vdW-DF2 predicts that HNMe2 adsorbed on Co(0001), with a full layer of H in fcc hollows (coverage 1.19 per nm², reacted: C2H8N (with H from the surface, unbound)) (remark: not checked against measurements; other products may be lower) has a reactive adsorption energy relative to the gas-phase molecule (negative = exothermic) of -0.23 eV.